crystal; space group; case; theory; remark; result
NiAl; Pm-3m; Fe on Ni's site at the antiphase boundary on (110), with a shift of 1/2[1-11], after sliding sideways from the ideal structure; RPBE on r2SCAN geometries; not checked against measurements; "segregation energy (on the site nearest the fault plane, negative if bound) 0.159 eV; segregation energy (on the lowest site near the fault, negative if bound) 0.000 eV"
Hf; P63/mmc; I2 stacking fault on (0001); r2SCAN meta-GGA; not checked against measurements; "fault energy 346 mJ/m²; fault energy before relaxation 357 mJ/m²"
the gas-phase dissociative electron attachment e⁻ + SiH2(SH) → SiH2 + SH⁻; -; -; ωB97M-V//ωB97X-D3(BJ); not checked against measurements; thermochemical threshold energy at 0 K 0.48 eV
SiO2; -; recoiling Si atom, α-quartz structure, bonded to 4 O, 180-atom cell at 0 K, kicked along [0.5 0.5 -1 -0.51], 36° from pointing at a bonded neighbour, on a line that passes 0.7 Å from the O atom 3.4 Å ahead; r2SCAN molecular dynamics; this method missed its lab check in oxides; "threshold displacement energy (for any lasting damage) 37.4 eV; threshold displacement energy (for a Frenkel pair, not necessarily of the struck atom) 41.0 eV"
reaction Ti(N(CH3)2)3Cp(NH)* + H* → Ti(N(CH3)2)2Cp(NH)* + HN(CH3)2* on N/Ti-terminated TiN(100); -; -; rev-vdW-DF2; this method puts whole depositions too far uphill; reaction energy (each species adsorbed separately) -1.99 eV
the aqueous cleavage of the Sc-O bond of Sc(OH)F(H2O)-OSc(OH)2(H2O) (a cluster model of Sc2O3) by HF; -; 3 further explicit waters, etchant at 1 mol/L, a path on which the metal first binds the new group; ωB97M-V/C-PCM//B3LYP-D4; "this method missed its lab check; includes the metal's uptake of water; the metal may hold too few waters; forms with a further bridge, which can be much lower, were left out"; "Gibbs energy of the reactant complex relative to the separated reactants (25 °C) -93.9 kJ/mol; Gibbs energy of the first transition state relative to the separated reactants (Sc-F forms, 25 °C) -57.8 kJ/mol; Gibbs energy of the intermediate relative to the separated reactants (with the bond whole and a new group other than water on the metal, 25 °C) -125.3 kJ/mol; Gibbs energy of the second transition state relative to the separated reactants (Sc-O breaks, 25 °C) -84.6 kJ/mol; Gibbs energy of the product complex relative to the separated reactants (25 °C) -112.0 kJ/mol"
Mo; Im-3m; free-standing 0.16 nm thick (100) film, 1 atomic layer, 300 K, current along [011]; r2SCAN meta-GGA; "not checked against measurements; the relaxation wasn't fully converged; magnetic here, unlike the bulk, perhaps spuriously"; "ballistic conductance per width (Fermi level shifted by -0.2 eV) 4.24 G₀/nm; ballistic conductance per width (Fermi level shifted by -0.1 eV) 4.10 G₀/nm; ballistic conductance per width (Fermi level shifted by +0.1 eV) 3.71 G₀/nm; ballistic conductance per width (Fermi level shifted by +0.2 eV) 3.53 G₀/nm"
otherwise H-saturated Si(001)(2×1); -; reaction Br* + H* → HBr(g) (recombinative desorption) at neighbouring atoms of two dimers in one row (Ge-Br and Ge-H), 2.36 nm² simulation cell; RPBE//r2SCAN+rVV10; "r2SCAN+rVV10 missed its lab check on barriers; no saddle was found"; activation barrier 2.07 eV
non-crystalline Al2O3 with 7.2 surface OH groups per square nanometer; -; "reaction BuNH2 → C4H10N* + H* (by N-H scission; BuNH2 = butylamine), 1.11 nm² periodic slab model"; optB88-vdW//r2SCAN+rVV10; "not checked against measurements; one patch of a glass that a learned potential made; the slab has a lower form"; reaction energy (from the separated reactants to the adsorbed products) -0.54 eV
gas-phase dissociative electron attachment e⁻ + Sn(OtBu)3 → Sn(OtBu)2 + OtBu⁻; -; -; r2SCAN-D4//ωB97X-D3(BJ); not checked against measurements; thermochemical threshold energy at 0 K -0.20 eV
baddeleyite-type hafnium dioxide; -; substitutional vanadium on the Hf site, net magnetization 1 μB (q = +2), 0 μB (q = +1); HISS; "the same atoms are lower as another defect; such values missed their lab check"; emission width at 0 K (electron capture at charge +2) 0.56 eV
hexagonal MoTe2 (2H, P63/mmc) with 12.5% Nb occupancy of the Mo site (1.6×10²¹ Nb atoms/cm³); -; non-SOC calculation, bulk layered phase, ordered array of charge-neutral dopants, undoped lattice constants from r2SCAN+rVV10; r2SCAN on r2SCAN+rVV10 geometries; not checked against measurements; "shift of the valence band edge on doping (aligned at the host's cores) 0.138 eV; spectral weight kept by the valence band edge 94 %; share of the valence band edge on Nb 8.6 %; shift of the conduction band edge on doping (aligned at the host's cores) 0.080 eV; spectral weight kept by the conduction band edge 94 %; share of the conduction band edge on Nb 3.7 %"